According to MS1, a germanium-on-arsenic substitution (next to 4 Ga) in Al3Ga5N6As2 (P3m1) (1 out of 6) (remark: doubtful: it includes the strain energy of another functional's geometry) has a substitutional energy of 0.13 eV.

At the r2SCAN+SOC level, a calcium-on-niobium substitution in Cr3Si-type Nb3Si (1 out of 24) shows a substitutional energy of 2.43 eV.

According to HSE06, Ca substituting for Sr (site 2 of 2) in Sr2GeS4 (P21/m) (1 in 8) (remark: doubtful: it includes the strain energy of another functional's geometry) has a substitutional energy of 0.50 eV.

At the PBEsol level, a bismuth-on-tin substitution (5-fold site) in Sn2Rh2Sr (Cmme) (1 out of 12) shows a substitutional energy of 0.64 eV.

At the rVV10 level, Nb substituting for Pt in TiSnPt2Se8 (P-1) (1 in 4) shows a substitutional energy of -0.51 eV.

At the r2SCAN level, Se substituting for S in Nb3S (C2) (1 in 8) shows a substitutional energy of 0.98 eV.

At the optB88-vdW level, a germanium-on-bismuth substitution (site 2 of 2) in Bi6Y5La (C2/m) (1 out of 18) (remark: doubtful: it includes the strain energy of another functional's geometry) shows a substitutional energy of 0.56 eV.

At the HSE06 level, a tin-on-hafnium substitution in cotunnite HfO2 (1 out of 8) (remark: doubtful: it includes the strain energy of another functional's geometry) shows a substitutional energy of 6.85 eV.

At the MS-PBEl level, an iodine-on-selenium substitution (4-fold site) in beta-CuSe (1 out of 18) (remark: doubtful: it includes the strain energy of another functional's geometry) shows a substitutional energy of 0.56 eV.

At the HSE06 level, an arsenic-on-nitrogen substitution in Zr6NO (R-3) (1 out of 4) shows a substitutional energy of 2.76 eV.

At the r2SCAN+D3(BJ) level, a mercury-on-indium substitution (site 1 of 4) in Ga4In4Se7Te (Pm) (1 out of 8) shows a substitutional energy of 1.43 eV.

According to r2SCAN, a magnesium-on-silver substitution in Sn5AgAu6 (Pm) (1 out of 4) has a substitutional energy of -1.25 eV.

At the r2SCAN level, Ta substituting for Zr in Zr2In9 (P-3m1) (1 in 6) shows a substitutional energy of 2.15 eV.

According to r2SCAN+rVV10, a rhodium-on-iridium substitution in IrCuLaGe2 (I-4m2) (1 out of 5) has a substitutional energy of -0.37 eV.

At the OFR2 level, Cd substituting for Ag in Zr5AgSn3 (P63/mcm) (1 in 4) (remark: doubtful: it includes the strain energy of another functional's geometry) shows a substitutional energy of -0.05 eV.

At the HSE06 level, a selenium-on-fluorine substitution in Cs3SO4F (P-43m) (1 out of 4) (remark: doubtful: it includes the strain energy of another functional's geometry) shows a substitutional energy of 6.09 eV.

According to HSE06, an iodine-on-chlorine substitution in a sheet of SbSeCl (1 out of 12) (remark: doubtful: it includes the strain energy of another functional's geometry) has a substitutional energy of 0.47 eV.

At the N12 level, a lead-on-aluminum substitution in Al2Ta3C (P4132) (1 out of 8) (remark: doubtful) shows a substitutional energy of 2.76 eV.

According to HSE06, Se substituting for I (next to 1 Bi, 4 I, 4 O and 4 Y) in a sheet of YBiO2I2 (1 in 8) (remark: doubtful: it includes the strain energy of another functional's geometry) has a substitutional energy of 1.80 eV.

According to vdW-DF-cx, a gallium-on-silicon substitution in Sr2SiO4 (Fddd) (1 out of 6) (remark: doubtful: it includes the strain energy of another functional's geometry) has a substitutional energy of 5.56 eV.

According to rev-vdW-DF2, Si substituting for As in Ga3AlP2As2 (Amm2) (1 in 8) (remark: doubtful: it includes the strain energy of another functional's geometry) has a substitutional energy of 1.52 eV.

According to PBEsol, a hafnium-on-calcium substitution in GaPt7Ca2Si3 (I-4m2) (1 out of 4) has a substitutional energy of 0.63 eV.

At the r2SCAN level, Te substituting for I in MgH4O2I2 (C2/m) (1 in 6) shows a substitutional energy of 2.40 eV.

At the r2SCAN+SOC level, a cadmium-on-indium substitution in BiInK2Br6 (R3) (1 out of 4) (remark: doubtful) shows a substitutional energy of 0.30 eV.

At the WC level, a bismuth-on-antimony substitution (site 1 of 4) in Al6NAsSb4 (C2) (1 out of 16) (remark: doubtful: it includes the strain energy of another functional's geometry) shows a substitutional energy of 0.66 eV.

At the r2SCAN level, a rhodium-on-zirconium substitution in B1 ZrN (1 out of 16) (remark: doubtful) shows a substitutional energy of 4.38 eV.

At the r2SCAN+SOC level, a barium-on-strontium substitution in Ru2SrBGe2 (P4/mmm) (1 out of 4) (remark: doubtful: it includes the strain energy of another functional's geometry) shows a substitutional energy of 0.42 eV.

According to HSE06, an oxygen-on-nitrogen substitution (site 4 of 6) in W4VTiN6 (Pm) (1 out of 12) has a substitutional energy of 0.23 eV.

At the SevenNet-0 (machine-learned potential) level, F substituting for N in TiZrCN (R3m) (1 in 7) shows a substitutional energy of -1.25 eV.

According to rev-vdW-DF2, a germanium-on-gallium substitution in GaZn4Au (P4/mmm) (1 out of 4) (remark: doubtful: it includes the strain energy of another functional's geometry) has a substitutional energy of 0.34 eV.

At the r2SCAN level, a carbon-on-oxygen substitution (next to 2 Mg and 2 Ti) in karrooite (Ti2MgO5) (Cmcm) (1 out of 30) shows a substitutional energy of 9.08 eV.

According to PBEsol, Hf substituting for Mg in zinc-blende MgSe (F-43m) (1 in 27) has a substitutional energy of 3.04 eV.